Computed values

crystal; case; theory; remark; result
dimerized Ge(100)-(2×1) with one terminal Ge-H bond per dimer atom; "etch step (*Ge)Ge(OH)3 + H2O(g) → *GeH + Ge(OH)4(g) (H2O breaking the last Ge-Ge back bond; once the site has reacted with 2 H2O), 1.28 nm² cell"; HSE06-D3(BJ)//r2SCAN+rVV10; r2SCAN+rVV10 missed its lab check on barriers; "E(TS) − E(adsorbed reactants) 1.65 eV; energy of the transition state with respect to the infinitely separated reactants 1.21 eV"
a-SiO2 (4.1 F/nm²); etch step (*O)3SiF + ClF3(g) → (*O)2SiF2 + *OClF2 (ClF3 breaking the Si-O back bond), at the Si that starts bonded to F at 1.56, O at 1.61, O at 1.62 and O at 1.64 Å, whose 1.64 Å bond breaks, 1.45 nm² cell; HSE06-D3(BJ)//r2SCAN+rVV10; "r2SCAN+rVV10 missed its lab check on barriers; a lower path may exist; one patch of a glass that a learned potential made; one site of one small amorphous model; the surface is metastable, as it has a lower form"; "E(TS) − E(adsorbed reactants) 1.01 eV; energy of the transition state with respect to the infinitely separated reactants 0.63 eV; reverse barrier 1.83 eV; overall energy barrier (largest rise from any state to a later one) 1.01 eV"
β-Si3N4(0001) surface with 6.0 NH2/nm² and 6.0 NH/nm²; "reaction N-SiH2(NHtBu)* + NH2 → N-SiH2(NH2)* + NHtBu (ligand's substitution by a radical; following N-H* + SiH2(NHtBu)2 → N-SiH2(NHtBu)* + tBuNH2; the grafted Si is bonded to one NH of the surface), 1.50 nm² cell"; HSE06-D3(BJ)//r2SCAN+rVV10; "not checked against measurements; a barrierless path may exist"; "activation energy from the start of the reaction path 0.08 eV; ETS − E(separated reactants) -0.15 eV; Ea,rev (from adsorbed products) 0.47 eV; energetic span of the reaction path, desorption included (largest rise from any state to a later one) 0.38 eV"
otherwise H-covered 3C-SiC(001)-2×1; reaction H(g) + CH3* → CH2* + H2(g) (abstraction by a radical) at a surface Si atom, a neighbouring Si bears H, 1.52 nm² cell; HSE06-D3(BJ)//r2SCAN+rVV10; "r2SCAN+rVV10 missed its lab check on barriers; a lower path may exist; the surface has already gained unpaired spins"; surface reaction barrier from the adsorbed reactant, E_act 0.88 eV